First-principles data

We ran ωB97M-V//ωB97X-D3(BJ) on gaseous ZnEt(NEtMe) (name: ethyl(ethylmethylamido)zinc) (remark: the ion is at best metastable) and found that its Zn 4s weight in the excess-electron MO of the relaxed anion is 35 %, its C 2p weight in the excess-electron MO of the relaxed anion is 9 %, its C 2s weight in the excess-electron MO of the relaxed anion is 5 %, its added-electron orbital character not attributable to occupied free-atom shells (geometry-optimized anion) is 43 % and its root-mean-square radius of the excess electron's orbital at the optimized anion geometry is 2.6 angstrom.